First-principles data

Ti-site Hf in MAX-phase Ti2GaC (1/16 substitution) was studied in r2SCAN-L (remark: doubtful: it includes the strain energy of another functional's geometry), where its substitution energy equals 0.15 eV.